First-principles data

With PBE, we obtain for Pb2CdSe3 (P-3m1, no. 164) an elastic constant C13 of 38.84 GPa, an elastic constant C33 of 73.93 GPa, an elastic constant C44 of 23.84 GPa, a ν_H of 0.326, a longitudinal sound speed in the polycrystalline material of 3.197 km/s and a transverse elastic wave velocity in the polycrystal of 1.624 km/s.

Calculations on Sc2MgTl (Fm-3m, no. 225) with PET-OMat-S (machine-learned potential) (remark: without LO-TO splitting) yield an ω_max(Γ) of 238 1/cm.

Calculations on TiTa (R-3m, no. 166) with LDA (remark: doubtful: it includes the strain energy of another functional's geometry) yield an enthalpy of formation of 0.2 eV/atom.

Calculations on ZrReSe4 (P-6m2, no. 187) (+2.4% strain applied along the [11-20] axis) with PBE+D3(BJ) yield an average DOS within approximately ±0.2 eV of the Fermi level of 0.567 states/eV per atom, an E_strained − E_unstrained of 1.121 meV/atom and a σ (uniaxial, tension positive) of 1.292 GPa.

Calculations on cristobalite-type BAsO4 with MACE-MPA-0 (machine-learned potential) yield an enthalpy of formation of -1.8 eV/atom.

With GW (G0W0@PBE), we obtain for CaMgAsI (Pmm2, no. 25) a calculated direct gap E_g,dir of 2.272 eV.

Calculations on Ti3MoSi4 (Pm) with r²SCAN+rVV10 yield an average DOS within approximately ±0.2 eV of the Fermi level of 0.529 states/eV per atom.

With PBEsol, we obtain for Be3ZnO3Se (Pm, no. 6) (+0.75% strain applied along the [100] axis) a lattice constant a of 5.194 Å, a b of 3.131 Å, a c lattice constant of 5.378 Å, a theoretical density of 4.182 g/cm3, an avg. NN distance r_NN of 1.732 Å and a shortest Se–X distance (X in the first shell) of 2.164 Å.